DFT results

Task: estimate the PBEsol+D3(BJ) result for the cesium lithium phosphide CsLi2P in R-3m.
Answer: average volume per atom 23 A^3/atom

Q: What does PET-OMAD-S (machine-learned potential) give for GeSi5C6 in R3?
A: The average volume per atom is 11 A^3/atom.